formula; space group; case; functional; remark; lowest q = 0 optical phonon frequency ν_opt (minus sign if imaginary) [cm⁻¹]
tetragonal yttrium tantalate; #115; at 5 GPa; SevenNet-0 (machine-learned potential); -; -99.63
Mn3Ir4; I4/mmm; -; MACE-MPA-0 (machine-learned potential); -; 58.57
Cu4Pb2SeSTe4; Cm; -; PET-OMAD-S (machine-learned potential); -; 19.98
cubic Ba2SrMoO6; #225; -; PET-OMAD-S (machine-learned potential); -; -145.3
VTaFe4; F-43m; -; GGA-PBEsol; doubtful; 124.5
Co4PdNi; Amm2; -; MACE-MPA-0 (machine-learned potential); -; 96.12
tetragonal Hf2CoRh; #123; -; PET-OMat-S (machine-learned potential); -; 78.11
hexagonal PtMn7; #187; -; SevenNet-0 (machine-learned potential); -; 72.84
tetragonal Ti2MnPt2CuSn2; #115; -; r2SCAN meta-GGA; doubtful; 55.51
monoclinic C10H10Cl4N2Pt; #12; -; rVV10; -; 40.96
tetragonal V2NbCu3; #123; -; HSE06 hybrid DFT; -; 97.51
tetragonal Fe5PtNi2; #139; -; PET-OMat-S (machine-learned potential); -; 94.92
triclinic Zn2Pb2SbPAs2; #1; -; PET-OMAD-S (machine-learned potential); -; 30.77
tetragonal Al3N2As; #119; -0.75% biaxial strain in the (001) plane; PET-OMAD-S (machine-learned potential); -; 140.5
CoPt3Ni4; Imm2; -; EAM (force field); -; 88.43
tetragonal CrPt6Bi; #123; -; MACE-MPA-0 (machine-learned potential); -; 45.56
hexagonal MoRuAl; #187; -; MACE-MPA-0 (machine-learned potential); -; -72.78
cubic CdSrCrSnO6; #216; -; MACE-MPA-0 (machine-learned potential); -; -238.8
ScCuAlSn; Pmmm; -; HSE12s; -; 61.31
orthorhombic Si2GeSn; #25; +1.5% biaxial strain in the (001) plane; PET-OMAD-S (machine-learned potential); -; 73.09
cubic AuGeSb; #216; -; PET-OMat-S (machine-learned potential); -; 80.71
orthorhombic Al2B2NAs3; #38; -; HSE06 hybrid DFT; -; -568.0
monoclinic BiSbSTe2; #8; -; PET-OMat-S (machine-learned potential); doubtful: it relaxed to a cell whose proportions differ from the given one's by over 8%; -29.23
orthorhombic InB3N4; #44; -; PET-MAD-S 1.6+D3(BJ) (machine-learned potential); -; -322.7
cubic WPd12; #204; -; PET-OMat-S (machine-learned potential); -; 78.65
trigonal MgCd3SSe3; #156; -; PET-OMat-S (machine-learned potential); -; 29.93
Ga2AlAs3; I-4m2; -; GGA-PBEsol; -; 71.70
rhombohedral MgCr3VSe8; #160; -; PET-OMat-S (machine-learned potential); -; 75.96
orthorhombic ScAgHfTe4; #74; -; PET-MAD-S 1.6 (machine-learned potential); -; 41.34
hexagonal Mg3La3IrPd2; #189; -; PET-OMat-S (machine-learned potential); -; 72.31
orthorhombic MgGa2SnN4; #25; -; GGA-PBEsol; -; -221.8
Mg2Hg4SSe5; P3m1; -; PET-MAD-S 1.6+D3(BJ) (machine-learned potential); -; 17.98